Ga3 Mg2 (P4/mbm) was studied in DFT-r2SCAN, where its nearest-neighbour Ga–Ga distance equals 2.54 Å and its NN Mg–Ga separation equals 2.81 Å.
Within DFT-r2SCAN, As2 Au1 Nd1 (Pnma) is found to have a nearest-neighbour As–As distance of 2.58 Å, a NN Au–As separation of 2.69 Å and a NN Nd–As separation of 3.01 Å.
Within DFT-r2SCAN, Au1 N1 Ni3 (Pmmm) is found to have a NN Ni–N separation of 1.84 Å and a NN Ni–Au separation of 2.70 Å.
ordered PtGa$_{0.75}$Al$_{0.25}$ (R3) was studied in DFT-r2SCAN, where its NN Pt–Ga separation equals 2.59 Å and its NN Pt–Al separation equals 2.61 Å.
Within DFT-r2SCAN, Mg7Ir2Au2 (P-1) is found to have a nearest-neighbour Ir–Ir distance of 2.50 Å, a NN Mg–Ir separation of 2.60 Å and a NN Mg–Au separation of 2.71 Å.
Within DFT-r2SCAN, Al1 Ru1 Sc1 (Pnma) is found to have a NN Ru–Al separation of 2.56 Å and a NN Sc–Ru separation of 2.76 Å.
Ag3In (C2/m) was studied in DFT-r2SCAN, where its nearest-neighbour Ag–Ag distance equals 2.92 Å and its NN Ag–In separation equals 2.94 Å.
Cu1 Ir1 Ru1 (P4/nmm) was studied in DFT-r2SCAN, where its nearest-neighbour Cu–Cu distance equals 2.49 Å and its NN Ru–Ir separation equals 2.63 Å.
Within DFT-r2SCAN, Hf2 Ni3 (I4/mmm) is found to have a NN Hf–Ni separation of 2.61 Å.
Within DFT-r2SCAN, K2 Np1 O6 Pb1 (Fm$\bar{3}$m) is found to have a NN Np–O separation of 2.05 Å, a NN Pb–O separation of 2.17 Å and a NN K–O separation of 2.99 Å.
Within DFT-r2SCAN, La3 O1 S2 (P$\bar{3}$m1) is found to have a NN La–O separation of 2.66 Å and a NN La–S separation of 2.91 Å.
Ga4 Pd1 Rh3 Y2 (P$\bar{4}$m2) was studied in DFT-r2SCAN, where its NN Rh–Ga separation equals 2.43 Å, its NN Pd–Ga separation equals 2.48 Å and its NN Y–Ga separation equals 3.19 Å.
Mn4 Pt1 Rh3 (R$\bar{3}$m) was studied in DFT-r2SCAN, where its NN Mn–Rh separation equals 2.62 Å and its NN Mn–Pt separation equals 2.66 Å.
Ag1 Au2 Pd4 (P1) was studied in DFT-r2SCAN, where its NN Pd–Au separation equals 2.78 Å, its NN Pd–Ag separation equals 2.79 Å, its nearest-neighbour Pd–Pd distance equals 2.79 Å and its nearest-neighbour Au–Au distance equals 2.82 Å.
C$_{12}$H$_{17}$NO$_{3}$ (P$\bar{1}$) was studied in r2SCAN+rVV10, where its NN H–O separation equals 0.99 Å, its NN C–H separation equals 1.08 Å, its NN C–O separation equals 1.21 Å, its nearest-neighbour C–C distance equals 1.39 Å and its NN O–N separation equals 1.45 Å.
O1 P3 S3 Sc8 (R$\bar{3}$m) was studied in DFT-r2SCAN, where its NN Sc–O separation equals 2.37 Å, its NN Sc–P separation equals 2.55 Å and its NN Sc–S separation equals 2.60 Å.
C$_{11}$H$_{9}$N$_{3}$O (P$\bar{1}$) was studied in r2SCAN+rVV10, where its NN H–N separation equals 1.02 Å, its NN C–H separation equals 1.08 Å, its NN C–O separation equals 1.23 Å and its NN C–N separation equals 1.33 Å.
Ag1 La7 Pt2 (P4/mbm) was studied in DFT-r2SCAN, where its NN La–Pt separation equals 2.99 Å and its NN La–Ag separation equals 3.34 Å.
Ba10NiTi8NbO30 (I4/mmm) was studied in r2SCAN+U, where its NN Ti–O separation equals 1.82 Å, its NN Nb–O separation equals 1.99 Å, its NN Ni–O separation equals 2.00 Å and its NN Ba–O separation equals 2.82 Å.
Within DFT-r2SCAN, Al2 Hf1 Ti2 (P4/mbm) is found to have a nearest-neighbour Al–Al distance of 2.56 Å, a NN Ti–Al separation of 2.67 Å and a NN Hf–Al separation of 2.95 Å.
Fe1 Ga4 Ru5 (P4/mmm) was studied in DFT-r2SCAN, where its NN Fe–Ru separation equals 2.57 Å and its NN Ru–Ga separation equals 2.58 Å.
Within r2SCAN+rVV10, Bi1 Ga1 In2 Se6 (C2/c) is found to have a NN Ga–Se separation of 2.42 Å, a NN In–Se separation of 2.56 Å and a NN Bi–Se separation of 2.90 Å.
Within DFT-r2SCAN, Mo1 Ti1 V2 (P4/mmm) is found to have a NN V–Mo separation of 2.63 Å and a NN Ti–V separation of 2.75 Å.
Cs2 Nb1 S2 Se1 (C2/m) was studied in r2SCAN+rVV10, where its NN Nb–S separation equals 2.28 Å, its NN Nb–Se separation equals 2.41 Å and its NN Cs–S separation equals 3.46 Å.